HfSn3Se8, sheet, +1% biaxial strain in its plane by DFT (PBEsol) → electron affinity 5.90 eV
SnSb2Te4, atomically thin sheet by r2SCAN meta-GGA → electron affinity 4.20 eV
La2GeBr2, atomically thin sheet, +2.4% biaxial strain in its plane by TPSS → electron affinity 4.14 eV
MoV2O8, atomically thin sheet by r2SCAN meta-GGA (remark: doubtful) → electron affinity 7.15 eV